According to DFT-PBEsol, the Nb-W-Mo compound NbWMo2 in Pm ((001)-plane biaxial strain: -3%) has a N(E) within ~0.2 eV of E_F of 0.460 states/eV per atom.

At the DFT-r2SCAN level, chromium disulfide in P-3m1 shows a N(E) within ~0.2 eV of E_F of 0.479 states/eV per atom, a mean carrier speed at the Fermi energy of 4.118 10⁵ m/s, a spin polarisation near the Fermi level of 67.83 % and a maximum atom-resolved spin moment of 2.554 μ_B.

According to DFT-r2SCAN, Pb4CGe3 in Amm2 has a N(E) within ~0.2 eV of E_F of 0.242 states/eV per atom.

According to DFT-PBE, Ni3Cd3AlAs (nickel cadmium aluminum arsenide) in Pmm2 has a N(E) within ~0.2 eV of E_F of 0.375 states/eV per atom.

At the DFT-PBEsol level, InAgO (indium silver oxide) in Cmme (under 9 GPa pressure) shows a N(E) within ~0.2 eV of E_F of 0.109 states/eV per atom.

At the DFT-PBE level, a two-dimensional (2D) nanosheet of TiVPbS6 (titanium vanadium lead sulfide) shows a N(E) within ~0.2 eV of E_F of 0.261 states/eV per atom.

According to DFT (LDA), PbGeSe2 in P-6m2 (fixed CdGeSe2 cell) has a N(E) within ~0.2 eV of E_F of 0.430 states/eV per atom.

At the DFT-PBE level, Li2NbOsO6 in R3 shows a N(E) within ~0.2 eV of E_F of 0.380 states/eV per atom, a spin polarisation near the Fermi level of 43.80 % and a maximum atom-resolved spin moment of 1.514 μ_B.

According to LAK, the Fe-Pt-Pd compound Fe2PtPd in I4/mmm has a N(E) within ~0.2 eV of E_F of 0.520 states/eV per atom, a mean carrier speed at the Fermi energy of 5.216 10⁵ m/s, a spin polarisation near the Fermi level of -56.90 % and a maximum atom-resolved spin moment of 3.249 μ_B.

At the DFT-r2SCAN level, ThCu2Ge2 in I4/mmm shows a N(E) within ~0.2 eV of E_F of 0.314 states/eV per atom.

At the rSCAN level, fluorite-type CoSi2 in Fm-3m (at 2 GPa) shows a N(E) within ~0.2 eV of E_F of 0.321 states/eV per atom and a mean carrier speed at the Fermi energy of 7.862 10⁵ m/s.

At the DFT-PBEsol level, manganese monotelluride in P63/mmc ((11-20)-plane biaxial strain: +1%) (remark: doubtful) shows a N(E) within ~0.2 eV of E_F of 0.326 states/eV per atom.

According to DFT-PBEsol, Mn6O (manganese oxide) in P-31m has a N(E) within ~0.2 eV of E_F of 1.142 states/eV per atom.

At the DFT-r2SCAN level, the Zr-Ti compound ZrTi2 in P6/mmm ((0001)-plane biaxial strain: +1.5%) shows a N(E) within ~0.2 eV of E_F of 0.924 states/eV per atom, a mean carrier speed at the Fermi energy of 2.310 10⁵ m/s, an energy difference ΔE with respect to the unstrained lattice of 5.382 meV per atom and a ⟨σ_∥⟩ (tension positive) of 3.289 GPa.

At the WC level, PdNiSi2 (palladium nickel silicide) in P21/m ((001)-plane biaxial strain: +1%) shows a N(E) within ~0.2 eV of E_F of 0.307 states/eV per atom.

According to DFT (LDA), Cr2CN in P4/mmm (at 8 GPa) has a N(E) within ~0.2 eV of E_F of 1.086 states/eV per atom, a mean carrier speed at the Fermi energy of 2.334 10⁵ m/s, a spin polarisation near the Fermi level of 34.34 % and a maximum atom-resolved spin moment of 1.224 μ_B.

At the rev-vdW-DF2 level, Fe3CoTe4 in P-4m2 shows a N(E) within ~0.2 eV of E_F of 0.826 states/eV per atom, a spin polarisation near the Fermi level of 3.24 % and a maximum atom-resolved spin moment of 1.981 μ_B.

According to DFT-PBEsol, FeCoO2 (iron cobalt oxide) in P4/mmm ((001) in-plane biaxial strain of +1.5%, no out-of-plane cell relaxation) (remark: not the ground state) has a N(E) within ~0.2 eV of E_F of 0.914 states/eV per atom, a mean carrier speed at the Fermi energy of 1.336 10⁵ m/s, a spin polarisation near the Fermi level of -84.02 %, a maximum atom-resolved spin moment of 3.704 μ_B, an energy difference ΔE with respect to the unstrained lattice of 5.371 meV per atom and a ⟨σ_∥⟩ (tension positive) of 6.256 GPa.

According to DFT-PBE, CaMnAsBi in I-4m2 (fixed BaMnAsBi cell) (remark: doubtful) has a N(E) within ~0.2 eV of E_F of 0.343 states/eV per atom.

According to DFT (LDA), VSnSe4 (vanadium tin selenide) in P-3m1 (+1.5% strain along the [11-20] axis, no transverse cell relaxation) has a N(E) within ~0.2 eV of E_F of 0.476 states/eV per atom, a spin polarisation near the Fermi level of 69.57 % and a maximum atom-resolved spin moment of 1.581 μ_B.

At the DFT-PBEsol level, TiNbGe2Si2 in C2 ((100)-plane biaxial strain: -1.6%) shows a N(E) within ~0.2 eV of E_F of 0.280 states/eV per atom.

At the DFT-r2SCAN level, the Fe-Co-Mn compound Fe3Co2Mn in P-3m1 ((10-10)-plane biaxial strain: +2%) shows a N(E) within ~0.2 eV of E_F of 0.608 states/eV per atom, a spin polarisation near the Fermi level of -53.42 % and a maximum atom-resolved spin moment of 2.950 μ_B.

According to DFT-PBE, BaCrSb2 (barium chromium antimonide) in I4/mmm (under 6 GPa pressure) has a N(E) within ~0.2 eV of E_F of 0.689 states/eV per atom and a maximum atom-resolved spin moment of 3.039 μ_B.

According to DFT-PBE, AgCu2AuSn2 in I4mm (+2% biaxial strain in the (100) plane, other dimensions held) has a N(E) within ~0.2 eV of E_F of 0.354 states/eV per atom, an energy difference ΔE with respect to the unstrained lattice of 8.074 meV per atom and a ⟨σ_∥⟩ (tension positive) of 3.347 GPa.